Crystal & Case & Theory & Remark & Electric quadrupole coupling constant C_Q of the O-17 nucleus [MHz] \\
\hline
a-InGaZnO$_4$ (cooling rate 3 K/ps) & O atom (bonded to 1 In, 1 Ga and 2 Zn; 3.16 Å from the defect) at an O vacancy (charge 0; the missing O was bonded to 1 Ga and 3 Zn; nearest metals Ga at 1.6 Å, Zn at 1.8 Å, Zn at 1.8 Å, Zn at 3.1 Å and Ga at 3.4 Å) & HSE06 on r2SCAN geometries & such values missed their lab check; a learned potential made the glass & 2.80 \\